SrNiGe [Pnma], geometry optimized at the r²SCAN level, axis convention b < a < c
functional: PBEsol + Boltzmann transport with a constant mean free path
remark: the same calculation in r2SCAN missed its lab check; so anisotropic that a polycrystal's value can lie far from the mean
low-field Hall coefficient R_0 for H ∥ a at T = 295 K: -2.06 ×10⁻¹⁰ m³/C
ordinary R_H at 295 K (H ∥ b, low-field limit, negative if electron-like): -3.31 ×10⁻¹⁰ m³/C
low-field ordinary R_H (295 K, H ∥ c): -4.37 ×10⁻¹⁰ m³/C
295 K ordinary Hall coeff. (low field, avg. over directions, − for electrons, + for holes): -3.25 ×10⁻¹⁰ m³/C

MoO₂(HCl)NCl adsorbate on the mixed molybdenum/nitrogen termination of beta-Mo₂N(001)
functional: rev-vdW-DF2
remark: this method missed its lab check; some starts fell apart, so it may be short-lived
energy of formation from Mo(s), HCl(g), NH₃(g), H₂O(g) and H₂(g): -4.06 eV

gaseous MoCl2(NH2)⁻, quintet, anion of: amidodichloromolybdenum
functional: ωB97M-V//ωB97X-D3(BJ)
quintet-to-triplet electronic energy change: 0.41 eV

monoclinic HfO2(010) between Mo(110) electrodes, Mo atom (bonded to 2 O at 2.18 to 2.24 Å and 8 Mo at 2.64 to 3.22 Å; in the electrode's outer plane) in a stack
functional: r2SCAN
remark: one small model of the interface
Mo Bader charge (ground state): 0.45 e

alpha-SnO [P4/nmm], Au atom occupying a Sn lattice site
functional: r2SCAN+rVV10
shortest Au–O separation, defect charge -1: 2.89 Å
off-center displacement of Au (charge state -1): 0.87 Å
shortest Au–O separation, defect charge -2: 2.97 Å
off-center displacement of Au (charge state -2): 0.90 Å

unsupported 3-cation-layer Hf₀.₅Zr₀.₅O₂ (110) slab cleaved from the centrosymmetric orthorhombic Pbcn phase, Miller indices referred to a 5.0 × 5.7 × 5.2 Å cell, alternating Hf and Zr planes, clean surface
functional: r2SCAN+rVV10
remark: the same calculation in HSE06 missed its lab check; the k-mesh can miss a band edge
ionisation energy from the bulk band edge (mean of both faces): 6.94 eV

shorted FeCAP made of (001)-oriented Pca21 HfO₂ and (111)-oriented, zirconium-terminated ZrN electrodes, 8 cation layers thick, ZrN (NaCl structure) strained to the film's in-plane lattice, single-domain state, abrupt interfaces, polarization zero at cubic fluorite
functional: PBEsol with a finer k-mesh on r2SCAN+rVV10 geometries
remark: the same calculation in r2SCAN+rVV10 missed its lab check; the electrode is strained by up to 6.9%; includes any change in the interface's bonding
change in electron barrier height on polarisation reversal (pointing away from the electrode minus towards it): 0.42 eV

amorphous InGaZnO4 of low density (4.75 g/cm³), O atom (bonded to 1 In, 1 Ga and 1 Zn; 2.06 Å from the defect) at an O vacancy holding two H (charge +2; as one H on metal and a hydroxyl; the missing O was bonded to 2 In and 1 Ga; nearest metals Ga at 1.7 Å, In at 2.0 Å, In at 2.3 Å, In at 3.6 Å and Zn at 4.6 Å)
functional: LAK on r2SCAN geometries
remark: such values missed their lab check; a learned potential made the glass
electric quadrupole coupling constant C_Q of the O-17 nucleus: 3.94 MHz

isolated In atom on unsupported graphene with a divacancy whose rim has 4 C sites occupied by N
functional: RPBE on r2SCAN+rVV10 geometries
remark: not checked against measurements; leaving the opening costs more
through-plane migration barrier across the sheet from the landing site: 1.66 eV

orthorhombic SrNbO₃, r2SCAN-relaxed structure, a < c < b
functional: HSE06 + Boltzmann transport with a constant mean free path
remark: the same calculation in r2SCAN missed its lab check
apparent carrier concentration from the magnitude of the mean Hall coefficient at 295 K: 2.03 ×10²² cm⁻³
carrier Hall mobility normalised to a mean free path of 1 nm at 295 K: 2.07 cm² V⁻¹ s⁻¹

single Na interstitial in amorphous SiOₓ, x = 1.75, charge state +1, averaged over cells
functional: r2SCAN
remark: not checked against measurements; the glass is a bond-switching model
migration barrier over 10 Å from the lowest-energy site: 0.64 eV

HfSiO₄ [I4₁/amd], pair made of a vacancy on the O sublattice and a vacancy on the O sublattice, defect charge -3, electron spin 1/2, point symmetry ~C1
functional: HSE06
sum of Hf atomic spin populations: 0.65 electrons
sum of O atomic spin populations: 0.23 electrons
sum of Si atomic spin populations: 0.12 electrons

clean Ru(0001) vs. SiOCH modelled as methylated a-SiO₂ with 2.8 Si-CH₃/nm² and 1.4 OH/nm², initial uptake of bis(ethylcyclopentadienyl)ruthenium after the inhibitor butanal (100 Pa; a layer with a one-molecule gap in each cell wherever it stays), at 10 Pa precursor
functional: transition-state theory on rev-vdW-DF2//r2SCAN+rVV10 (no better than guessing on published processes)
remark: this method missed its lab check on sticking probabilities; first steps on ideal surfaces, not a film's selectivity; one patch of a glass that a learned potential made; the slab may have a lower form; this approach missed its lab check on selectivity; uptake on Ru(0001) may be too high; uptake on SiOCH may be too high
orders of magnitude by which uptake on Ru(0001) is faster than on SiOCH at 250 °C: 17.2
orders of magnitude by which uptake on Ru(0001) is faster than on SiOCH at 350 °C: 13.8

a-SiO₂ surface at a coverage of 4.1 OH/nm², gain peak (mostly the antisymmetric deformation of CH3 bonded to Si) in the infrared difference spectrum (after less before, reacting groups only, field normal to the surface, 20 cm-1 line width) of the step O-H* + SiMe3(NMe2) → O-SiMe2(NMe2)* + CH4, lateral cell size 1.5 nm²
functional: r2SCAN+rVV10
remark: not checked against measurements; one small patch, and a learned potential made the glass; noisy force constants; the product may have lower forms
IR intensity gain per cell, expressed as a single line of equal peak height: 8.8 km/mol

amorphous Ta₂O₅ with 4.7×10¹⁴ OH/cm², H2 adsorbed on a full inhibitor layer of acetic acid (bound by AcOH + OH* → C2H3O2* + H2O; 3.9 per nm²), 10 Pa gas pressure, 1.27 nm² cell
functional: transition-state theory on ωB97M-V//r2SCAN+rVV10
remark: r2SCAN+rVV10 missed its lab check on layers' densities and losses; one patch of a glass that a learned potential made; the reference surface relaxed to a lower form; the slab has a lower form
log10 θ_eq of the intact molecule at 250 °C, neglecting reactions: -7.5

aqueous Si(NH₂)₃-N(CH₃)SiH₃ + HF + H₃O⁺ reaction (Si–N cleavage, SiCN cluster model), reactants plus 3 explicit H2O, preformed etchant complex conc. 1 M, associative mechanism, alt. to lowest path found
functional: r2SCAN-D4/SMD//B3LYP-D4
remark: this method missed its lab check; ωB97M-V's Si-N barriers are far below those from measured etch rates
Δ‡G at 25 °C (greatest increase from the reactants or any preceding local minimum): 42.7 kJ/mol

cleavage of the Hf–O bond of the hafnium silicate cluster model Hf(OH)₃-OSi(OH)₃ by HF₂⁻ in water, explicit solvation by 3 further H2O, 1 mol dm⁻³ etchant, mechanism in which the metal first coordinates the new ligand
functional: r2SCAN-D4/SMD//B3LYP-D4
remark: this method missed its lab check; includes the metal's uptake of water; the metal may hold too few waters; forms with a further bridge, which can be much lower, were left out
ΔG_RC relative to isolated reactants (T = 25 °C): -68.0 kJ/mol
Gibbs free energy of the first transition state (Hf-F bond formation) relative to the separated reactants at 25 °C: -36.1 kJ/mol
free-energy difference at 25 °C (first intermediate, with the bond intact and a non-water entering group attached to the metal, minus separated reactants): -105.4 kJ/mol
relative free energy of TS2 at 25 °C (Hf-F bond formation, separated reactants taken as zero): -52.3 kJ/mol
relative Gibbs energy ΔG of INT2 (bond uncleaved, incoming non-water group bound to the metal, 25 °C, separated reactants as zero): -123.5 kJ/mol
G_rel of the 3rd TS (2 H transfers, T = 25 °C, separated reactants as reference): -91.9 kJ/mol

Ir [Fm3̄m], interstitial oxygen at an intrinsic stacking fault on the (111) plane
functional: RPBE on r2SCAN geometries
remark: not checked against measurements
E_seg at the most favorable fault site, negative for attraction to the fault: -0.051 eV

Nb [Im3̄m], glide on (110) with slip vector 1/2[11̄1], 2% biaxial tensile strain in the plane
functional: LDA on r2SCAN geometries
remark: not checked against measurements
unstable stacking energy, atoms relaxed only perpendicular to the fault plane: 787 mJ/m²

*CH₃CH₂CHC → *CH₃CHCHC + *H over Ru(101̄1)
functional: rev-vdW-DF2
breaking C-H bond distance at the TS: 1.46 Å
modulus of the imaginary harmonic frequency of the transition structure on a rigid slab: 783 cm⁻¹
Bader charge on the adsorbate in the transition state (net): -0.56 e
change in forward activation energy on including zero-point energy: -0.13 eV

second intermediate in the aqueous cleavage of the Si-Si bond of Si(OH)-Si at a corner of a ten-atom cage cut from silicon and capped with H, as on a (111) face (a cluster model of silicon) by F⁻, 3 further explicit waters, etchant at 1 mol/L, associative path; at this point: with the bond broken and a new group on the center
functional: B3LYP-D4/C-PCM
distance between the central Si and the leaving Si: 3.888 Å
length of the new Si-F bond: 1.658 Å
∠(new ligand–central atom–leaving group): 176 deg

amorphous multicomponent oxide with In, Ga and Zn cations in a mole ratio of 1:1:4, O atom (bonded to 1 In, 1 Ga and 2 Zn; 3.04 Å from the defect) at an O vacancy holding one H (charge -1; as H on metal; the missing O was bonded to 1 In and 3 Zn; nearest metals Zn at 1.6 Å, Zn at 1.8 Å, In at 2.0 Å, Zn at 2.1 Å and Zn at 3.5 Å)
functional: LAK on r2SCAN geometries
remark: such values missed their lab check; a learned potential made the glass; it may ionize in a larger cell; metals trap two of the electrons, and in HSE06 such forms are almost never as stable as charge +1; the sign means little, as η is near 1
electric quadrupole coupling constant C_Q of the O-17 nucleus: -1.80 MHz

amorphous indium-gallium oxide (1:1 In:Ga), Ga atom (neighbours O at 1.81, 1.82 and 1.86 Å; H at 1.58 Å; nearest metal Ga at 2.88 Å; 1.58 Å from the defect) at an O vacancy holding one H (charge -1; as H on metal; the missing O was bonded to 3 In and 1 Ga; nearest metals In at 2.0 Å, Ga at 2.1 Å, In at 2.2 Å, In at 2.4 Å and Ga at 3.2 Å)
functional: r2SCAN ΔSCF
remark: not checked against measurements; a learned potential made the glass; it may ionize in a larger cell; metals trap two of the electrons, and in HSE06 such forms are almost never as stable as charge +1; without the cell's charged background, about 0.2 eV higher per unit of positive charge
Ga 2p core-level shift (CLS) from the mean Ga binding energy in the pristine film: -0.20 eV

amorphous In-Ga-Zn oxide (In:Ga:Zn = 3:1:2), O atom (bonded to 3 In; 3.13 Å from the defect) at an O vacancy holding two H (charge 0; as two H on metals; the missing O was bonded to 2 In, 1 Ga and 1 Zn; nearest metals In at 2.1 Å, In at 2.1 Å, Ga at 2.3 Å, Zn at 2.8 Å and Ga at 3.3 Å)
functional: r2SCAN
remark: such values missed their lab check; a learned potential made the glass; includes a lasting rearrangement of the glass
electric quadrupole coupling constant C_Q of the O-17 nucleus: 3.98 MHz
η_Q: 0.56

α-ThSi2-type LaSi₂ [I4₁/amd]
functional: r2SCAN+SOC + Boltzmann transport
remark: the same calculation in r2SCAN missed its lab check
electron mean free path λ along a at 295 K, from the ρλ product and the phonon-limited resistivity: 6.20 nm
electron mean free path λ along c at 295 K, from the ρλ product and the phonon-limited resistivity: 6.36 nm
current-weighted electron MFP along a at 295 K: 6.92 nm
current-weighted electron MFP along c at 295 K: 6.86 nm

In₂O₃ with an amorphous structure, O atom (bonded to 3 In at 2.10 to 2.16 Å), non-defective cell, melt-quench realization 3
functional: r2SCAN
remark: such values missed their lab check; a learned potential made the glass
electric quadrupole coupling constant C_Q of the O-17 nucleus: 3.99 MHz
η_Q: 0.54

selenium–strontium neutral-atom pair in isolation, lowest-energy state found, with respect to the isolated atoms
functional: scalar-relativistic ωB97M-V
remark: not checked against measurements
energy relative to the separated atoms at R = 2.2 Å: -1.653 eV
energy relative to the separated atoms at R = 2.4 Å: -2.705 eV

gaseous Rh(Me-amd)(cod)⁺, cation of: (1,5-cyclooctadiene)(N,N'-dimethylacetamidinato)rhodium
functional: ωB97M-V//ωB97X-D3(BJ)
spin multiplicity of the lowest electronic state: 2

RP-structured Ca₃Ti₂O₇, (001) film at -2% biaxial strain, space group Cmc21, the ideal Ruddlesden-Popper cell's axes a ≤ b
functional: PBEsol
remark: not checked against measurements
average Ti polar off-centering along a: 0.019 Å
mean Ti polar displacement ⟨u_b⟩: 0.019 Å
c component of the average Ti polar displacement: 0.000 Å

C [Fd-3m], vanadium (V, which isn't a vacancy) on C's site, in its lowest form at each charge
functional: HSE06
V_rel (q = +1, E_F = VBM): 9.4 Å3
Ω_rel for q = +1 with E_F at the conduction-band minimum: 10.3 Å3
linear strain dependence of the formation energy under in-plane biaxial tension on (001), defect charge +1, Fermi level pinned at the valence band edge: -488 meV/%
dE_f/dε for uniaxial stress ∥ [110] (ε > 0 in tension, q = +1, E_F = E_VBM, min. over orientations): -338 meV/%
strain coefficient of the formation energy (tension positive) for uniaxial loading along [110] with free lateral relaxation, most positive over orientations, charge +1, Fermi level at E_V: -146 meV/%

RP-structured Sr₃Zr₂O₇, (001) film at 0% biaxial strain, space group Cmc21
functional: DD-PBE0 on r2SCAN+rVV10 geometries
remark: not checked against measurements
theoretical electronic band gap: 5.96 eV

Pb substituting for Cu at the Σ5 (210)[001] symmetric tilt grain boundary in fcc Cu, one Pb atom per 0.14 nm² of boundary, pulled along its normal at 0 K with the lateral lattice held, 30-site bicrystal 3.6 Å across at its narrowest with boundaries 12 Å apart, strain counted from the clean bicrystal's length
functional: r2SCAN
distance between the Cu-Cu neighbours that the load stretches most (at 0% strain): 2.51 Å
largest void radius at 0% strain (measured to the nearest nucleus): 2.2 Å